| Formula | Space group | Method | Volume [A^3/atom] |
|---|---|---|---|
| Ag3SbO4 | C2221 | r2SCAN+rVV10 | 13.6 |
| Ti2GdNaO6 | Pmn2_1 | r2SCAN+U | 11.1 |